LDA+SOC gives hcp Re (P63/mmc) (+3% biaxial strain in the (10-10) plane, other dimensions held) (remark: doubtful) a mean Fermi velocity of 4.614 10⁵ m/s.